Calculated properties

Calculations on the (111) facet of magnesium rhodium arsenide Mg4Rh7As6 (Im-3m) with RPBE yield a DFT (RPBE) adsorption energy for H* of -0.26 eV, a RPBE-calculated adsorption energy E_ads for OH of -0.49 eV and an E_ads(H) − E_ads(OH) (RPBE) of 0.23 eV.